Computed values

We ran AM05 on Si5C2Ge3 (R3m) and found that its near-Fermi-level density of states (DOS, window half-width ≈ 0.2 eV) is 0.128 states/eV per atom.